Calculated properties

Formula & Case & Theory & Remark & Result \\
\hline
W(CO)$_{6}$(ads) on a-Al$_{2}$O$_{3}$, OH site density 7.2 /nm² & molecular adsorption, coverage 0.90 nm⁻² & r²SCAN+rVV10 & one small patch, and a learned potential made the glass; the surface is metastable, as it has a lower form; a bond of the surface opens & shortest hydrogen bond (O-H···O, from the surface's H to the acceptor) 2.07 Å; largest change in W-C bond length on adsorption -0.019 Å \\
O$_{3}$ on beta-Si$_{3}$N$_{4}$ (0001) having 6.0 NH$_{2}$/nm² plus 6.0 NH/nm² & molecular adsorption, coverage 0.67 nm⁻² & r²SCAN+rVV10 & the gap nearly closes, so it's sensitive to the cell and method; at best metastable, as a reacted form is lower in r2SCAN+rVV10 & shortest hydrogen bond (N-H···O, from the surface's H to the acceptor) 2.08 Å; largest change in O-O bond length on adsorption 0.047 Å \\
ZrCp2Cl2 adsorbed on α-cristobalite SiO2(101) with 4.9 single silanols per nm² & coverage 0.61 per nm², intact & r²SCAN+rVV10 & - & shortest hydrogen bond (O-H···Cl, from the surface's H to the acceptor) 2.18 Å; largest change in Zr-Cl bond length on adsorption 0.046 Å; largest change in Zr-C bond length on adsorption -0.030 Å; largest change in C-C bond length on adsorption 0.017 Å \\
SiMe3Cl adsorbed on Si(100)-(2×1), with one OH and one H on each dimer, and every OH on the same side of the row & coverage 0.85 per nm², intact & r²SCAN+rVV10 & - & shortest hydrogen bond (O-H···Cl, from the surface's H to the acceptor) 2.30 Å; largest change in Si-Cl bond length on adsorption 0.052 Å; largest change in Si-C bond length on adsorption -0.011 Å \\
atomic Cl adsorbed on 4H-SiC(0001), with one OH on each top Si atom & 1.02 adsorbates per nm² & r²SCAN+rVV10 & a self-trapped state could be lower; the gap nearly closes, so it's sensitive to the cell and method; an idealized termination & shortest hydrogen bond (O-H···Cl, from the surface's H to the acceptor) 1.87 Å \\
benzotriazole adsorbed on TiN(111), with a full layer of NH in the places of the next N & coverage 1.08 per nm², intact & r²SCAN+rVV10 & an idealized termination & shortest hydrogen bond (N-H···N, from the adsorbate's H to the acceptor) 2.17 Å; largest change in N-H bond length on adsorption 0.018 Å \\